With r2SCAN meta-GGA, we obtain for Yb2CuOsO6 (space group C2/m) a sizes of spin moments (with spin-orbit coupling, Yb) of 0.49 μB, a sizes of spin moments (with spin-orbit coupling, Cu) of 0.48 μB and a sizes of spin moments (with spin-orbit coupling, Os) of 1.17 μB.